{"formula": "ZrO2-Al2O3-Sc2O3 glass (14.9 mol% Al2O3 and 14.9 mol% Sc2O3, balance ZrO2)", "xc": "r2SCAN+rVV10", "remark": "a learned potential made the glass; this method failed its lab check; its conductivities tend to be low", "Allen-Feldman thermal conductivity at 600 K [W m-1 K-1]": 1.33}